Calculated properties

Formula  Symmetry  System  Functional  E_ads^RPA(CO) [eV]
Ti₄CN₃  I4/mmm  (001) facet, sites: 2  RPA, on RPBE's structures  0.02
Pt3Sb4Te2  P31m  (0001) surface  RPA, on RPBE's structures  -0.06
D022 VAl₃  -  (112) facet  RPA, on RPBE's structures  -1.52
NdRh₂As  Cmcm  (010) facet  RPA, on RPBE's structures  -1.88